First-principles data

## tetragonal GaIn3Te4 (I422, tetragonal)
DFT (PBE) results
remark: doubtful: it includes the strain energy of another functional's geometry
heat of formation: -0.23 eV per atom

## trigonal NbZrHfN3 (P3m1, trigonal)
DFT (PBE) results
heat of formation: -1.49 eV per atom

## triclinic silica (P1, triclinic)
DFT (PBE) results
heat of formation: -2.76 eV per atom
experiment: SiO2 (alpha, P3121): formation enthalpy = -910.94 kJ/mol (298 K)

## rhombohedral NbInS4 (R-3m, rhombohedral)
DFT (PBEsol) results
heat of formation: -0.57 eV per atom

## tetragonal NbTaSe8 (P422, tetragonal)
MACE-MPA-0 (machine-learned potential) results
heat of formation: -0.53 eV per atom

## NbTaTe2Se2, ultrathin sheet
SevenNet-0 (machine-learned potential) results
heat of formation: -0.68 eV per atom

## hexagonal GaBNP (P-6m2, hexagonal)
PBE+D3(BJ) results
heat of formation: -0.08 eV per atom

## trigonal SbGaNAs (P3m1, trigonal)
DFT (PBEsol) results
heat of formation: 0.25 eV per atom

## hexagonal Y2F3Cl3 (P-6m2, hexagonal)
PET-MAD-S 1.6 (machine-learned potential) results
heat of formation: -3.14 eV per atom

## tetragonal GeSb2S4 (I-4m2, tetragonal)
DFT-LDA results
remark: doubtful: it includes the strain energy of another functional's geometry
heat of formation: -0.29 eV per atom

## tetragonal HfSnPb2O6 (P4/mmm, tetragonal)
SCAN results
remark: doubtful: it includes the strain energy of another functional's geometry
heat of formation: -2.16 eV per atom

## TiNbAl2 (Amm2)
SevenNet-l3i5 (machine-learned potential) results
heat of formation: -0.38 eV per atom

## hexagonal Ir6LiP4 (P-6m2, hexagonal)
DFT (PBE) results
heat of formation: -0.45 eV per atom

## monoclinic LaMg4NaSb4 (P2/m, monoclinic)
DFT (PBEsol) results
heat of formation: -0.61 eV per atom

## Ge5Si7 (P3m1)
PET-OMAD-S (machine-learned potential) results
heat of formation: 0.01 eV per atom

## monoclinic PtHfSe4 (C2/m, monoclinic)
rev-vdW-DF2 results
heat of formation: -0.77 eV per atom